Formula  Space group  Theory  Result
MnB2I8  C2/m  r2SCAN+U+rVV10  first-neighbor distance r(B–I) 2.22 Å; first-neighbor distance r(Mn–I) 2.86 Å
Pt₈B₂P  #12  r2SCAN  first-neighbor distance r(Pt–B) 2.06 Å; first-neighbor distance r(Pt–P) 2.33 Å
MnTiMoO₆  #102  r2SCAN+U  first-neighbor distance r(Mo–O) 1.90 Å; first-neighbor distance r(Ti–O) 1.92 Å; first-neighbor distance r(Mn–O) 1.93 Å
La₄Bi₃Sb  #13  r2SCAN+rVV10  first-neighbor distance r(La–Sb) 3.28 Å; first-neighbor distance r(La–Bi) 3.30 Å
LiMgMoF₆  #163  r2SCAN+U  first-neighbor distance r(Li–F) 2.01 Å; first-neighbor distance r(Mg–F) 2.01 Å; first-neighbor distance r(Mo–F) 2.07 Å
La₂RuZn  #11  r2SCAN  first-neighbor distance r(Ru–Zn) 2.69 Å; first-neighbor distance r(La–Ru) 2.82 Å
Zr₂V₃Ir  #166  r2SCAN  shortest V–V distance 2.59 Å; first-neighbor distance r(V–Ir) 2.60 Å; first-neighbor distance r(Zr–Ir) 3.04 Å
Co2HfNb4Se12  C2/m  r2SCAN+rVV10  first-neighbor distance r(Co–Se) 2.34 Å; first-neighbor distance r(Nb–Se) 2.52 Å; first-neighbor distance r(Hf–Se) 2.59 Å
FeInUSe₃  #63  r2SCAN+rVV10  first-neighbor distance r(Fe–Se) 2.43 Å; first-neighbor distance r(U–Se) 2.84 Å; first-neighbor distance r(In–Se) 3.23 Å
CuPdPt₂O₆  #65  r2SCAN  first-neighbor distance r(Pd–O) 1.96 Å; first-neighbor distance r(Pt–O) 2.00 Å; first-neighbor distance r(Cu–O) 2.13 Å
ScTiCu₄ZnAl  #123  r2SCAN  first-neighbor distance r(Cu–Zn) 2.57 Å; first-neighbor distance r(Ti–Cu) 2.57 Å; first-neighbor distance r(Cu–Al) 2.67 Å; first-neighbor distance r(Sc–Cu) 2.67 Å
K₂HgZrI₆  #146  r2SCAN+rVV10  first-neighbor distance r(Zr–I) 2.86 Å; first-neighbor distance r(Hg–I) 3.49 Å; first-neighbor distance r(K–I) 3.50 Å
BaCu(SeO3)2  P21/c  r2SCAN+U  first-neighbor distance r(Se–O) 1.67 Å; first-neighbor distance r(Cu–O) 1.93 Å; first-neighbor distance r(Ba–O) 2.79 Å
Cu₄Si  #87  r2SCAN  first-neighbor distance r(Cu–Si) 2.48 Å
C₁₀H₇ClN₂O₂  #4  r2SCAN+rVV10  first-neighbor distance r(H–N) 1.02 Å; first-neighbor distance r(C–H) 1.08 Å; first-neighbor distance r(C–O) 1.22 Å; first-neighbor distance r(C–N) 1.33 Å; shortest C–C distance 1.38 Å; first-neighbor distance r(C–Cl) 1.74 Å
MoCu₅  #123  r2SCAN  shortest Cu–Cu distance 2.52 Å; shortest Mo–Mo distance 2.55 Å
FePd₉Sb₂  #123  r2SCAN  first-neighbor distance r(Fe–Pd) 2.73 Å; shortest Pd–Pd distance 2.73 Å; first-neighbor distance r(Pd–Sb) 2.80 Å
C₅H₈O₅Zn  #14  r2SCAN+rVV10  first-neighbor distance r(H–O) 0.98 Å; first-neighbor distance r(H–C) 1.09 Å; first-neighbor distance r(C–O) 1.25 Å; shortest C–C distance 1.52 Å; first-neighbor distance r(Zn–O) 1.97 Å
YOBr  #166  r2SCAN+rVV10  first-neighbor distance r(Y–O) 2.27 Å; first-neighbor distance r(Y–Br) 2.92 Å
BaScPuO6  P-31c  r2SCAN+U  first-neighbor distance r(Pu–O) 2.00 Å; first-neighbor distance r(Sc–O) 2.11 Å; first-neighbor distance r(Ba–O) 2.70 Å
Sr₂Pd₃PtGe₄  #115  r2SCAN  first-neighbor distance r(Pd–Ge) 2.53 Å; first-neighbor distance r(Pt–Ge) 2.53 Å; first-neighbor distance r(Sr–Pd) 3.33 Å
YAg₃S₃  #148  r2SCAN  first-neighbor distance r(Ag–S) 2.53 Å; first-neighbor distance r(Y–S) 2.74 Å
Ca5Al2P6  Pbam  r2SCAN  shortest P–P distance 2.26 Å; first-neighbor distance r(Al–P) 2.36 Å; first-neighbor distance r(Ca–P) 2.89 Å
Nb2NiB3  Fmmm  r2SCAN  shortest B–B distance 1.79 Å; first-neighbor distance r(Ni–B) 1.98 Å; first-neighbor distance r(Nb–B) 2.41 Å; first-neighbor distance r(Nb–Ni) 2.52 Å
Ir2MnGa  P4/mmm  r2SCAN  first-neighbor distance r(Ir–Ga) 2.62 Å; first-neighbor distance r(Ir–Mn) 2.62 Å
Na2TlMnF8  C2/m  r2SCAN+U  first-neighbor distance r(Mn–F) 1.82 Å; first-neighbor distance r(Tl–F) 2.07 Å; first-neighbor distance r(Na–F) 2.25 Å
Rb₂ScTe₃O₁₂  #166  r2SCAN  first-neighbor distance r(Te–O) 1.86 Å; first-neighbor distance r(Sc–O) 2.08 Å; first-neighbor distance r(Rb–O) 3.10 Å
CdMnPa₂O₈  #5  r2SCAN  first-neighbor distance r(Mn–O) 1.84 Å; first-neighbor distance r(Pa–O) 2.10 Å; first-neighbor distance r(Cd–O) 2.15 Å
Ba₆Y₂Co₄O₁₅  #13  r2SCAN+U  first-neighbor distance r(Co–O) 1.79 Å; first-neighbor distance r(Y–O) 2.20 Å; first-neighbor distance r(Ba–O) 2.58 Å
CuAu₄  #139  r2SCAN  first-neighbor distance r(Cu–Au) 2.66 Å; shortest Au–Au distance 2.91 Å
BaCeAlS₄  #11  r2SCAN+rVV10  first-neighbor distance r(Al–S) 2.22 Å; first-neighbor distance r(Ce–S) 2.87 Å; first-neighbor distance r(Ba–S) 3.09 Å
Sc₅Ni₂Si  #140  r2SCAN  shortest Ni–Ni distance 2.53 Å; first-neighbor distance r(Sc–Ni) 2.68 Å; first-neighbor distance r(Sc–Si) 2.92 Å